r²SCAN run on SrPd5 in P6/mmm finished: plasma energy = 4.51 eV, RMS Fermi velocity = 4.05 ×10⁵ m/s, interconnect figure of merit ρλ = 10.6 ×10⁻¹⁶ Ω m², minimum unscreened plasma frequency = 4.13 eV, maximum Drude plasma frequency = 5.18 eV, best-axis ρλ = 7.45 ×10⁻¹⁶ Ω m²
r²SCAN run on Y3La in #194 finished: R(450 nm) = 58 %, R(550 nm) = 56 %, R(633 nm) = 55 %, R(650 nm) = 54 %